First-principles data

At the HSE06 on r2SCAN+rVV10 geometries level, polar orthorhombic (Pca21) ZrO2 with Gd on 6.25% of the cation sites and compensating vacancies on 1.56% of the O sites ((001) film with ε_xx = ε_yy = -3% in the film plane, one Zr30Gd2O63 SQS supercell, homogeneous reversal, former spacer layers carrying the polarization afterwards and former polar layers acting as spacers) (remark: not checked against measurements) shows an energy barrier for polarization reversal of 25.5 meV per formula unit. According to PBEsol + Boltzmann transport with a constant mean free path, orthorhombic IrYGe in Pnma (structure optimized with r2SCAN, axes chosen so that c > a > b) (remark: not checked against measurements) has a transverse Lorentz-force magnetoresistance Δρ/ρ (mean over three axes, B × MFP = 100 T nm) of 0.57 %, a transverse Lorentz-force magnetoresistance Δρ/ρ (mean over three axes, B × MFP = 1000 T nm) of 25 %, an orbital LMR at B × MFP = 100 T nm (mean of three axes) of 0.33 % and an orbital LMR at B × MFP = 1000 T nm (mean of three axes) of 12 %. According to r2SCAN meta-GGA, Bi_N at the inversion domain boundary with the IDB* structure on the (10-10) plane in hexagonal AlN (aluminium nitride) in P6_3mc (charge state 0) has a bismuth Bader net charge at the nearest site to the fault plane of -2.17 e, a nearest-neighbour distance of Bi at the site closest to the fault plane of 2.362 Å, a Bader charge of Bi far from the fault of -2.13 e, a shortest interatomic distance to Bi at a site far from the fault of 2.388 Å and a relaxation volume at a bulk-like site far from the fault plane of 25.9 Å³. At the rev-vdW-DF2 level, W(C2H4)_ads on tungsten (110) (remark: this method missed its lab check) shows a formation energy E_f with respect to solid tungsten and gaseous CH4 and H2 of 1.88 eV. According to harmonic transition-state theory on RPBE//rev-vdW-DF2, the reaction Ru(C6H6)(chd)* → Ru(cyclo[CCHCHCHCHCH])(chd)* + H* on Ru(0001) precovered with 3.8 NH per nm² (1.59 nm² cell, chd: 1,3-cyclohexadiene) (remark: any barrier to entering the layer is left out; may be too fast, as any rise to the separated fragments isn't counted) has a common logarithm of the reaction probability per surface collision from the gas phase at 300 °C, layer blocking not included of -15.5. At the a collision-limit estimate on r2SCAN-D4//PBE0-D3(BJ) level, the gas-phase reaction Pt(CO)3(PEt3) → Pt(CO)3 + PEt3 (remark: not checked against measurements) shows a log10 of the upper limit to the high-pressure-limit rate constant (s⁻¹) at 200 °C of 4.6, a log10 of the upper limit to the high-pressure-limit rate constant (s⁻¹) at 300 °C of 7.2 and a log10 of the upper limit to the high-pressure-limit rate constant (s⁻¹) at 400 °C of 9.0. At the HSE06 hybrid DFT level, a magnesium interstitial defect (Mg_i) in rutile titanium(IV) oxide in P4_2/mnm (remark: a lower state may be missing; the host's gap is unsure; this method missed its lab check) shows a transition level ε(+2/+1) measured from the VBM of 3.28 eV and a transition level ε(+2/+1) measured down from the CBM of 0.13 eV. According to PBEsol + transition-state theory with r2SCAN vibrations, HfSi2 in Cmcm (0.2 at.% excess Si) (remark: the same calculation in r2SCAN missed its lab check on diffusion in compounds; a lower path may exist) has an Arrhenius activation energy of the c-axis mass-transport diffusion coefficient of Hf (not the tracer coefficient) at 300 °C of 3.67 eV, a log₁₀(D_c / cm² s⁻¹) for net Hf transport at 100 °C (non-tracer) of -51.4, a log₁₀(D_c / cm² s⁻¹) for net Hf transport at 300 °C (non-tracer) of -34.1 and a log₁₀(D_c / cm² s⁻¹) for net Hf transport at 400 °C (non-tracer) of -29.3. At the ωB97M-V/C-PCM//B3LYP-D4 level, Si-N bond breaking by HF2⁻(aq) in SiCN modeled as a Si(CH3)2(NH2)-NHSiH3 cluster (with 3 extra explicit water molecules and 1 M etchant, via an associative route other than the lowest route identified) (remark: this method missed its lab check; ωB97M-V's Si-N barriers are far below those from measured etch rates) shows a largest free energy barrier at 25 °C measured from the reactants or any preceding minimum of 97.3 kJ/mol. According to r2SCAN meta-GGA, fluorine hopping between interstitial positions in fcc gold (path: the lowest for long-range travel) (remark: the same calculation in PBEsol missed its lab check) has a ΔV_m (> 0 if the migration barrier rises under compression) of -0.4 Å³, a dE_m/dε for in-plane biaxial strain, (111) plane (ε > 0 in tension, min. over orientations) of -28 meV/%, a rate of change of the diffusion barrier with equibiaxial tensile strain in the (111) plane, highest value over orientations of 12 meV/% and a slope of the hopping barrier versus tensile strain for uniaxial loading along [100] of 0 meV/%. At the TASK level, V_O–N complex near the a-HfO2/a-InGa3Zn2O8 interface (0.1 Å from interface 2 on the amorphous HfO2 side) (remark: one site in one model; shallow levels aren't counted; includes a wider rearrangement of the stack; its depth differs with its charge) shows an equilibrium charge state for E_F = E_VBM of a-InGa3Zn2O8 of 4 e and an equilibrium charge state at E_F = E_C in a-InGa3Zn2O8 of -1 e. According to r2SCAN molecular dynamics, a primary O recoil in cubic MgO (magnesium monoxide) in Fm-3m (PKA bonded to 6 Mg, 184-atom supercell, T = 0 K, recoil about 3° off [111] and 53° from the direction to a bonded neighbor, impact parameter 0.2 Å with the Mg atom 3.6 Å ahead, single trajectory at a PKA energy of 67.5 eV) has a ΔE_pot at 2.76 fs (relative to the pristine crystal) of 3.75 eV, a ΔE_pot at 3.96 fs (relative to the pristine crystal) of 6.95 eV, a ΔE_pot at 5.61 fs (relative to the pristine crystal) of 11.61 eV, a ΔE_pot at 8.2 fs (relative to the pristine crystal) of 18.35 eV, a ΔE_pot at 12.21 fs (relative to the pristine crystal) of 34.18 eV and a ΔE_pot at 18.66 fs (relative to the pristine crystal) of 21.55 eV. At the HSE06 ΔSCF on r2SCAN+rVV10 geometries level, a surface Al atom (bonded to 6 O; 0.9 Å below the surface's top heavy atom; one of 7 alike) of hydroxylated α-Al2O3(0001) (15.3 bridging OH/nm²) (remark: its calibration, in a metal, may not carry over) shows an Al 2p3/2 CEBE (vs. vacuum, calibrated to one measured line) of 77.37 eV. At the scalar-relativistic MP2 level, an isolated pair of neutral Ag and La atoms (lowest electronic state found, classical scattering by the repulsive part of the potential, by centre-of-mass energy) (remark: not checked against measurements; less sure, as one determinant describes the pair poorly) shows an elastic momentum-transfer cross section Q_m at 100 eV of 5.31 Å², an elastic momentum-transfer cross section Q_m at 300 eV of 3.50 Å² and an elastic momentum-transfer cross section Q_m at 1000 eV of 2.04 Å². At the HSE06-D3(BJ)//r2SCAN+rVV10 level, the reaction H* + Br* → HBr(g) (recombinative desorption) at the two atoms of one dimer (Si-H and Ge-Br) on otherwise H-terminated Si(001)-(2×1) (surface supercell of 2.36 nm²) (remark: not checked against measurements) shows an energy of reaction to the separated products of 2.71 eV, an E_rxn, adsorbed final state, no desorption of 2.44 eV and a desorption energy E_des (gaseous product) of 0.28 eV. At the HSE06 on r2SCAN geometries level, an O atom (bonded to 2 In and 1 Ga at 1.85 to 2.19 Å) in amorphous InGaZnO4 (cooled at 3 K/ps) (defect-free, quenched sample 1) (remark: such values missed their lab check; a learned potential made the glass) shows a C_Q(¹⁷O) of 3.84 MHz. According to r2SCAN+rVV10, Hf(NEtMe)4 adsorbed on Ge(100)-(2×1), with one H on each dimer atom (coverage 0.39 per nm², intact) has a q_ads (Bader, net) of -0.02 e and a vacuum level shift upon adsorption of -0.14 eV. According to RPBE//r2SCAN+rVV10, the etch step *Ga + *OH + HBr(g) → *Ga-Br + H2O(g) (HBr turning OH into H2O) on GaN(10-10) with all top-layer Ga and N atoms singly terminated by OH and H, respectively (in-plane cell area of 0.99 nm²) (remark: not checked against measurements; a higher saddle may lie on the way; the saddle covers only a later part of the step) has an activation energy E_a referenced to the path's starting point of 0.38 eV, an E_TS (relative to separated reactants) of 0.04 eV and an overall energy barrier (largest increase from any state to a subsequent one, including desorption) of 0.38 eV. According to ωB97M-V//r2SCAN+rVV10, the reaction N-H* + APTES → N-Si(OEt)2(C3H8N)* + EtOH (APTES = (3-aminopropyl)triethoxysilane) on amorphous Si3N4 with 4.3 NH2 and 4.3 NH per nm² (1.16 nm² cell) (remark: not checked against measurements; its edge-sharing tetrahedra may be unusually reactive; one patch of a glass that a learned potential made; the slab has a lower form) has a ΔE_r for forming the adsorbed products from the non-interacting reactants of -0.69 eV, an energy of the separated products relative to the separated reactants of -0.02 eV, an overall reaction energy, separated reactants to separated products (annealed surface) of -0.30 eV and a desorption energy E_des of the gas-phase product of 0.66 eV. At the r2SCAN+rVV10 level, Sn on In's site beside a vacancy of Se in free-standing monolayer InSe (remark: not checked against measurements) shows a formation energy when neutral (from α-Sn, solid In and solid Se) of 3.10 eV. At the HSE06 on r2SCAN geometries level, a Ga atom (neighbours O at 1.84, 1.89, 1.92 and 2.11 Å; H at 1.71 Å; nearest metal Ga at 2.90 Å; 1.71 Å from the defect) at an O vacancy holding one H (charge 0; as H on metal; the missing O was bonded to 4 Ga; nearest metals Ga at 1.6 Å, Ga at 2.0 Å, Ga at 2.2 Å, Ga at 2.2 Å and Ga at 3.3 Å) in Ga2O3 in the amorphous state (remark: a learned potential made the glass; it may ionize in a larger cell; this form is never the stable one in HSE06) shows a l = 0 component of the spin population in the atom's PAW augmentation sphere of 0.025 electrons, a p-electron spin moment of the atom within its PAW sphere of 0.028 electrons and a d spin density integrated over the atom's PAW sphere of 0.007 electrons. At the r2SCAN-D4//ωB97X-D3(BJ) level, the gas-phase dissociative ionization e⁻ + Mg(NH2)(NEtMe) → Mg(NEtMe)⁺ (rearranged) + NH2 + 2 e⁻ (remark: not checked against measurements) shows a thermochemical onset at 0 K of 10.03 eV. According to rev-vdW-DF2, Al(N(CH3)2)2Cl(ads) on RuAl(100) (Al termination) (remark: this method missed its lab check) has an adsorption energy, with more negative values meaning stronger binding of -3.19 eV and a ΔE_form, energy zero set by solid Al and CH4, NH3, HCl and H2 gases of -1.00 eV. At the PBE0-D3(BJ)//ωB97X-D3(BJ) level, the vapor-phase ligand metathesis of Si(CH3)4 with BH3 giving SiH(CH3)3 and BH2CH3 (remark: not checked against measurements) shows a reaction enthalpy ΔH_r (298 K) of -12.7 kJ/mol.